anatase TiO₂ (I4₁/amd, no. 141), vanadium incorporated on the Ti sublattice, charge +2, spin 1/2, about C1 symmetry, nucleus: Ti with 6 O at 1.84 to 2.07 Å, 2.07 Å from the atom with the most spin; HSE (remark: not checked against measurements; a lower, rearranged state exists); quadrupole coupling eQVzz/h of ⁴⁷Ti: 21.1 MHz; field-gradient asymmetry η: 0.14